Simulation summary

crystal; system; method; remark; out-of-plane IR intensity per cell [km/mol]
H/Si(100)-(2×1) at 1 ML coverage (one H on each dimerized Si); band of the B-H stretch of BH bonded to B and Si (one mode per cell) at the reacting site after the step Si-H* + B2H6 → Si-B2H5* + H2, supercell cross-section 1.2 nm²; rev-vdW-DF2; "not checked against measurements; the product may have lower forms"; 9.5
α-cristobalite SiO2(101) surface with 4.9 single silanol groups per nm²; "band of the Si-O stretch of OH bonded to Si (mixed with the bend of OH bonded to Si; motion of the slab's own bonds; the lower in wavenumber of 2 such; 3 modes per cell) at the reacting site before the step O-SiMe3* + [AlMe2(OiPr)]2 → O-Al2Me3(OiPr)2* + SiMe4 (earlier: SiMe3(NMe2) binds at O-H and loses NMe2 as HNMe2), supercell cross-section 1.6 nm²"; rev-vdW-DF2; not checked against measurements; 380
bare Ru(0001); "band of the skeletal bend at CH bonded to two C and Ru (mixed with the skeletal bend at Ru bonded to five C and three Ru; bend of CH bonded to two C and Ru; the highest in wavenumber of 3 such; 2 modes per cell) at the reacting site after the step RuCp2 → Ru(C5H5)* + C5H5*, 1.0 nm² cell"; rev-vdW-DF2; "not checked against measurements; the product may have lower forms"; 0.2
β-Si3N4(0001) with surface densities of 6.0 nm⁻² for NH2 and 6.0 nm⁻² for NH; "band of the rock of CH3 bonded to N (mixed with the antisymmetric deformation of CH3 bonded to N; the highest in wavenumber of 3 such; 2 modes per cell) at the reacting site before the step N-Hf(NH2)(NMe2)2* + NH3 → N-Hf(NH2)2(NMe2)* + HNMe2 (earlier: Hf(NMe2)4 binds at N-H and loses NMe2 as HNMe2, then NH3 replaces the grafted group's NMe2 with NH2, releasing HNMe2), supercell cross-section 1.5 nm²"; GGA-PBEsol; not checked against measurements; 19
hydroxylated monoclinic HfO2(-111), with 2.3 terminal OH and 2.3 bridging OH per nm²; "band of the Hf-O stretch of OH bonded to two Hf (mixed with the bend of OH bonded to two Hf; the higher in wavenumber of 2 such; one mode per cell) at the reacting site after the step O-H* + HfBr4 → O-HfBr3* + HBr, 1.3 nm² cell"; rev-vdW-DF2; "not checked against measurements; the product may have lower forms; less sure, as it couples to atoms that were held"; 0.2
a-InGaZnO4 (6.9 OH/nm²); band of the Ga-O stretch of OH bonded to Ga (one mode per cell) at the reacting site after the step O-SiH2(NEt2)* + H2O → O-SiH2(OH)* + HNEt2 (earlier: SiH2(NEt2)2 binds at O-H and loses NEt2 as HNEt2), supercell cross-section 1.2 nm²; r2SCAN+rVV10; "not checked against measurements; one small patch, and a learned potential made the glass; the product may have lower forms"; 12